First-principles data

[r2SCAN+rVV10] film of I4/mcm Nb5Si3 (100) on P42/nmc ZrO2 (001): closest atomic contact across the interface = 2.02 Å, interface dipole potential step ΔV = -0.0275 eV
[r2SCAN+rVV10 with HSE06 band edges] Pnnm NiSb2 (010)/Cmc21 Bi2GeO5 (100) (remark: this method failed a lab check: a barrier's change between two metals on one substrate): electron Schottky barrier = 0.284 eV, hole Schottky barrier = 3.25 eV
[r2SCAN+rVV10] P6/mmm LaZn5(0001) on R-3m Pt3Te4(0001): interface separation energy = 1.17 J m⁻², closest atomic contact across the interface = 2.67 Å, V_CPD = -1.03 eV
[r2SCAN+rVV10 with HSE06 band edges] Fm-3m NaCl (100) on a Cmc21 Bi2SiO5 (100) substrate: barrier height for holes going from NaCl to Bi2SiO5 = -0.565 eV, barrier height for electrons going from Bi2SiO5 to NaCl = 2.38 eV
[r2SCAN+rVV10] film of Cmcm NiB (010) on I-42m Cu2CdGeTe4 (001): closest atomic contact across the interface = 2.07 Å, interface dipole potential step ΔV = 0.636 eV
[r2SCAN+rVV10] interface between Os (0001) and Ta-terminated TaN (10−11) (tungsten carbide structure): work of interfacial separation per unit area = 5.11 J m⁻², adhesion work (no more than twice the surface energy of the metal) = 5.11 J m⁻², contact angle θ = 66.3 deg, interfacial distance = 2.34 Å
[r2SCAN+rVV10] film of Imm2 Cu2SnTe3 (010) on P63mc InN (11-20) (remark: this method failed a lab check: work of separation): interface separation energy = 0.959 J m⁻²
[r2SCAN+rVV10] film of I4/mmm SrO2 (001) on P41212 SiO2 (001): closest atomic contact across the interface = 1.75 Å, interface dipole potential step ΔV = -3.68 eV